Task: estimate the r²SCAN+rVV10 result for the reaction NH3(g) → NH2* + H* (dissociative adsorption; NH2 goes to the In rest atom and H to the In adatom) at an adatom and the nearest rest atom (bare In and bare In) on clean InN(0001)-(2×2) surface with In adatoms (1.30 nm² cell) (remark: its electronic state is in doubt; the path was followed in a higher electronic state).
Answer: N-In bond length of the newly formed bond in the product 2.19 Å and H-In bond length of the newly formed bond in the product 2.14 Å